KLiZnO2 (I-4m2) by r2SCAN meta-GGA => atomic volume 13.2 A^3/atom
RbKAl2Ge2 (R3m) by r2SCAN meta-GGA => mass per unit volume 2.69 g/cm³, signed distance to the hull of all other phases (positive above) 102 meV atom⁻¹, E_coh per atom 2.91 eV/atom
Y2Hf4W9Re3 (C2/m), (001) surface, another cut by DFT (PBE) => surface formation energy 2.26 J m-2
TlLaOF2 (P4/nmm) by HSE06 hybrid DFT => calculated minimum direct band gap 3.81 eV
ZnPtF6 (R-3) by r2SCAN meta-GGA => mass per unit volume 6.32 g/cm³, signed distance to the hull of all other phases (positive above) -85 meV atom⁻¹, E_coh per atom 3.51 eV/atom; vs experiment: density = 6.31 g/cm³ (LiSbF6 type, powder)
LuCoIr2B2 (Cmmm) by r2SCAN meta-GGA => magnetic moment per atom 0.00 μ_B/atom
YPuO4 (P4/mmm) by r2SCAN meta-GGA (remark: the magnetic order is undecided) => magnetic moment per atom 0.50 μ_B/atom
chalcopyrite InGaP2 by r²SCAN+rVV10 => formation energy -0.42 eV/atom
ZnTe:P ([P] = 10^17.9 cm⁻³, growth temperature 750 °C, anion share 0.55) by HSE (33% exact exchange) defect and phase energies in mass action => chemical-potential supersaturation -0.284 eV
TiNbPt6 (P-6m2), no spin by r2SCAN meta-GGA => mass per unit volume 17.70 g/cm³, E_coh per atom 6.45 eV/atom, electronic density of states at the Fermi level N(EF) 0.777 per eV per atom
Ir (substrate)/Co1/Ni3/Co1/Rh1/Zn1 heterostructure strained by −2.5% by DFT (PBEsol) => magnet + cap strain energy 1.97 J m-2
Y5Ni2Bi (I4/mcm) by r2SCAN meta-GGA => calculated band gap Eg 0.00 eV
ZrNF (R-3m) by r²SCAN+rVV10 => magnetic moment per atom 0.00 μ_B/atom
solid solution of 47 mol% GaAs in InAs, Cd-doped at a level of 10^18.45 cm⁻³, grown under hydrogen (10^−1 bar, 600 °C, anion share 0.2) and thermally annealed at 400 °C by HSE (33% exact exchange) defect energies in mass action => decimal logarithm of the hole number density per cubic centimetre 18.32, log₁₀ of the concentration of compensating charges in cm⁻³ 15.09, chemical-potential supersaturation 0.135 eV
KNaCo2O4 (I-4) by r²SCAN+U => mass per unit volume 3.65 g/cm³
Pt2B (P63/mmc), (10-13) surface by r²SCAN+rVV10 => electron work function 5.25 eV
cubic GaN with 20% cubic AlN, doped with 10^16.2 cm⁻³ Mg, grown at 950 °C with anion share 1 and 10^0 bar of hydrogen, annealed at 800 °C by HSE (33% exact exchange) (remark: hydrogen from H2 or its compound with the anion, whichever gives it the lower chemical potential) => thermal ionisation energy of the acceptor 0.497 eV
Na2SnO3 (C2/m) by r²SCAN+rVV10 => mass per unit volume 4.97 g/cm³, signed distance to the hull of all other phases (positive above) -118 meV atom⁻¹, E_coh per atom 4.36 eV/atom
PtBe2(111) surface (Fd-3m) by DFT (PBE) => surface formation energy 1.68 J m-2
Ni3Ga3Ge4 (Im-3m) by r2SCAN meta-GGA => magnetic moment per atom 0.00 μ_B/atom
Na2TaNbO6 (R3) by HSE06 hybrid DFT => calculated band gap Eg 4.25 eV
Na2BiF5 (Amm2) by r2SCAN meta-GGA => atomic volume 14.1 A^3/atom
RbI2 (P2_1/c) by HSE06 hybrid DFT => calculated band gap Eg 2.34 eV
α-Sr2V2O7 (P-1) by PBE0 => magnetic moment per atom 0.00 μ_B/atom